When the (10-10) surface of hexagonal Co₅Al in P-62m, no. 189 (7.4 Å thick) is calculated with DFT (PBEsol), the computed band gap Eg is 0.00 eV.
In experiments on MgSiN2 (Pna21), the band gap is 5.6 eV (X-ray emission and absorption). When chalcopyrite MgSiN₂ is calculated with GW (G₀W₀@r2SCAN), the computed band gap Eg is 5.08 eV.
We ran DFT (PBEsol) on monoclinic CoSi in P2₁/c, no. 14 and found that its computed band gap Eg is 0.00 eV.
We ran HISS on the (11-20) surface of trigonal Ac₂S₂Te in P-3m1, no. 164 (7.3 Å thick) and found that its computed band gap Eg is 2.49 eV.
We ran DFT (LDA) on the (10-10) surface of hexagonal Mg₂NiSi in P6₃/mmc, no. 194 (10.6 Å thick) and found that its computed band gap Eg is 0.00 eV.
When monoclinic ordered MoS₀.₅Te₁.₅ in C2/m, no. 12 is calculated with HISS+SOC, the computed band gap Eg is 0.99 eV.
We ran HISS on the (11-20) surface of rhombohedral MgHg₂ZnS₄ in R3m, no. 160 (10.1 Å thick) and found that its computed band gap Eg is 2.71 eV.
When the (111) surface of cubic Cs₂PoI₆ in Fm-3m, no. 225 (6.8 Å thick) is calculated with hybrid DFT (HSE06), the computed band gap Eg is 2.87 eV.
We ran vdW-DF3-opt1 on orthorhombic SrZnIn₃ in Fmm2, no. 42 and found that its computed band gap Eg is 0.00 eV.
When the (100) surface of tetragonal CaPdPtGe₂ in I-4m2, no. 119 (6.4 Å thick) is calculated with HSE12s+SOC, the computed band gap Eg is 0.00 eV.
When the (10-11) surface of TiMo4 in R-3m (11.0 Å film) is calculated with DFT (r2SCAN), the computed band gap Eg is 0.00 eV.
We ran HSEsol on the (100) surface of tetragonal Fr₂RbNbTe₄ in I-42m, no. 121 (18.4 Å thick) (remark: doubtful: the cells may differ in a second way, such as a distortion that only some of them made, so their differences needn't come from the stated change) and found that its computed band gap Eg is 1.82 eV.